Simulation summary

At the r2SCAN level, Ge2B2O5 [#1] (remark: signs depend on the cell's orientation) shows a r13 Pockels coefficient of 0.34 pm/V, a r53 Pockels coefficient of -0.28 pm/V, a r12 Pockels coefficient of 0.22 pm/V, a r51 Pockels coefficient of 0.17 pm/V, a r42 Pockels coefficient of -0.16 pm/V and a r43 Pockels coefficient of -0.11 pm/V.
At the r2SCAN and r2SCAN+rVV10 level, LiTlHPO3 [#5] (remark: signs depend on the cell's orientation) shows a r43 Pockels coefficient of -4.74 pm/V, a r22 Pockels coefficient of 3.07 pm/V, a r32 Pockels coefficient of -1.85 pm/V, a r52 Pockels coefficient of -0.73 pm/V, a r12 Pockels coefficient of 0.50 pm/V and a r41 Pockels coefficient of -0.34 pm/V.
At the r2SCAN level, Pb2TiO(SeO3)2ClF [#4] (remark: signs depend on the cell's orientation) shows a r22 Pockels coefficient of -15.9 pm/V, a r32 Pockels coefficient of -5.92 pm/V, a r12 Pockels coefficient of -2.73 pm/V, a r52 Pockels coefficient of 1.54 pm/V, a r43 Pockels coefficient of -1.32 pm/V and a r41 Pockels coefficient of 0.94 pm/V.
At the r2SCAN and r2SCAN+rVV10 level, Ta3SBr7 [#8] (remark: signs depend on the cell's orientation) shows a r33 Pockels coefficient of -13.4 pm/V, a r51 Pockels coefficient of 2.84 pm/V, a r13 Pockels coefficient of 2.01 pm/V, a r31 Pockels coefficient of 1.79 pm/V, a r11 Pockels coefficient of 1.43 pm/V and a r42 Pockels coefficient of 1.24 pm/V.
According to r2SCAN, BaAg2SiSeS3 [P1] (remark: signs depend on the cell's orientation) has a r31 Pockels coefficient of 1.40 pm/V, a r21 Pockels coefficient of 1.40 pm/V, a r13 Pockels coefficient of -1.08 pm/V, a r23 Pockels coefficient of 1.03 pm/V, a r51 Pockels coefficient of -0.96 pm/V and a r52 Pockels coefficient of 0.88 pm/V.
At the r2SCAN level, CuGa5S8 [#111] (remark: signs depend on the cell's orientation) shows a r41 Pockels coefficient of 2.37 pm/V and a r63 Pockels coefficient of 1.65 pm/V.
According to r2SCAN and r2SCAN+rVV10, Al2SbAs [I-42d] (remark: signs depend on the cell's orientation) has a r41 Pockels coefficient of 1.26 pm/V and a r63 Pockels coefficient of 1.24 pm/V.
At the r2SCAN level, Ag2HgSiS4 [#121] (remark: signs depend on the cell's orientation) shows a r63 Pockels coefficient of 5.57 pm/V and a r41 Pockels coefficient of 5.27 pm/V.